| compound | symmetry | system | method | result |
|---|---|---|---|---|
| CaCuScS3 | P21/m | - | r2SCAN | bulk modulus K 68 GPa |
| Mo2Co5Rh | Amm2 | - | r2SCAN | volume scaling exponent of the magnetic moment 2.38; bulk modulus −V(∂P/∂V) 231 GPa |
| Zr2CoSb | P21/m | - | r2SCAN | ΔHf -0.6 eV atom⁻¹ |
| Ce2PdS4 | Fdd2 | - | r2SCAN | m*h,a 3.0 m0; effective mass of holes in the c direction 3.9 m0; b-axis hole mass mh,b 3.9 m0 |
| YSc2Te4 | Cmcm | - | r2SCAN+rVV10 | ρλ along the worst axis 85.3 ×10⁻¹⁶ Ω m²; current spin polarisation P 6 % |
| La4Ir2Pd | C2/m | - | r2SCAN | mean Bader charge on lanthanum atoms 1.24 e; mean Bader charge on iridium atoms -1.87 e; mean Bader charge on palladium atoms -1.21 e |
| Mg14SnBi | Amm2 | 119Sn nuclear gamma resonance (NGR) spectrum | r2SCAN | Sn IS vs. CaSnO3 or SnO2 2.46 mm/s; electric quadrupole splitting at the tin nucleus -0.98 mm/s; Vzz(Sn) 11.7 ×10²¹ V/m²; EFG asymmetry parameter η at the Sn site 0.20 |
| CrSnSbO6 | P42nm | - | r2SCAN+U shifted to the HSE06 gap | static refractive index n(0) 2.00; electronic dielectric constant 4.01; RI at 589 nm 2.04; Δn(λ → ∞) 0.115; birefringence value (Δn) at λ = 589 nm 0.120; V-number 35 |
| NiPt8Cu2 | C2/m | - | r2SCAN | volume scaling exponent of the magnetic moment 2.22; bulk modulus −V(∂P/∂V) 236 GPa |
| Zr4RuRh3 | I4/mmm | - | r2SCAN | volume 18 Å³/atom |
| NiAu4Zn2 | I4/mmm | - | r2SCAN | stiffness coefficient c11 217 GPa; stiffness coefficient c12 107 GPa; stiffness coefficient c13 114 GPa; stiffness coefficient c33 156 GPa; stiffness coefficient c44 58.7 GPa; stiffness coefficient c66 34.5 GPa |
| ScCu8Au3 | P3m1 | - | r2SCAN | nearest-neighbour Cu–Cu distance 2.41 angstrom; closest Cu–Au contact distance 2.81 angstrom; closest Sc–Cu contact distance 2.84 angstrom |